formula & symmetry & system & functional & result & observed \\
\hline
CuSiO3 & Pmma & - & r2SCAN & average voltage vs. Li down to 1.5 V 2.91 V; specific capacity for lithium down to 1.5 V 384 mAh/g; relative volume change upon reaction with lithium down to 1.5 V 20 %; theoretical Cu redox share of the capacity, assuming full reduction 100 % & - \\
trigonal As$_2$Te$_3$ & P-3m1, #164 & - & HSE06 & calculated lowest direct bandgap 0.62 eV & As2Te3 (C2/m): band gap 1.0 eV (298 K) \\
tetragonal YIr$_4$Al$_4$ intermetallic & P4/nmm, #129 & - & the learned potential PET-MAD, at its own relaxed structure and not DFT's & MLIP-relaxed volume 15.94 Å3/atom; formation energy from a machine learning potential at its own optimized geometries -0.998 eV/atom; ΔE$_{MLIP}$ vs. competing phases (all phases MLIP-relaxed) 39 meV atom⁻¹ & - \\
LaYCo4 & R3m & - & r2SCAN & formation energy from the elements 0.03 eV/atom & - \\
CsVI3 & P63/mmc & - & r2SCAN & formation energy from the elements -1.27 eV/atom & - \\
tetragonal ThGeO$_4$ & I4$_1$/amd, #141 & spin polarisation off & PBE & crystal density 6.95 g/cm3; cohesive energy 6.52 eV/atom & ThGeO4 (zircon (β), I41/amd): density 7.08 g/cm³ (directly measured density) \\
cubic Cs$_2$AlCrF$_6$ (cesium aluminum chromium fluoride) & Fm-3m, #225 & - & r²SCAN+U & formation energy from the elements -3.05 eV/atom & - \\
orthorhombic CrS$_2$ (chromium sulfide) & Pnnm, #58 & - & PBE & max. atomic moment 2.15 μB; saturation magnetisation μ_0M_s 0.48 T; absolute value of the spin polarization at E$_F$ 100 %; ferromagnetic stabilization energy relative to the lowest competing magnetic order 70.9 meV per magnetic atom & - \\
monoclinic Na$_4$Ni$_2$Sn$_5$O$_{14}$ (sodium nickel tin oxide) & C2, #5 & - & r²SCAN+U & crystal density 5.23 g/cm3; ΔE vs. competing phases 36 meV atom⁻¹ & - \\
Co3ZnSn2 & P6/mmm & - & r2SCAN & magnetic moment 0.73 μ_B/atom & - \\
trigonal KZr$_2$F$_9$ (potassium zirconium fluoride) & P-3m1, #164 & - & PBE & crystal density 2.46 g/cm3; ΔE vs. competing phases -12 meV atom⁻¹; cohesive energy 5.59 eV/atom & - \\
Ir3Ge7 & Im-3m & - & r2SCAN & formation energy from the elements -0.23 eV/atom & - \\
hexagonal BaMg$_2$Mo$_3$O$_{12}$ (barium magnesium molybdenum oxide) & P6$_3$/m, #176 & - & G0W0 from r²SCAN, before the exciton & calculated G₀W₀ quasiparticle gap (excitonic effects neglected) 7.12 eV & - \\
hexagonal LiReO$_4$ (lithium rhenium oxide) & P6$_3$mc, #186 & - & PBE & magnetic moment 0.00 μ_B/atom & - \\
β-LiGaO$_2$ & - & - & PBE & crystal density 4.04 g/cm3; ΔE vs. competing phases -106 meV atom⁻¹; cohesive energy 4.64 eV/atom & density 4.19 g/cm³ (orthorhombic, class 2mm) \\
monoclinic Ca$_2$TiTaO$_6$ (calcium titanium tantalum oxide) & P2$_1$/c, #14 & - & r2SCAN & crystal density 5.71 g/cm3; ΔE vs. competing phases -3 meV atom⁻¹; cohesive energy 6.71 eV/atom; total DOS at the Fermi energy 0.10 per eV per atom & - \\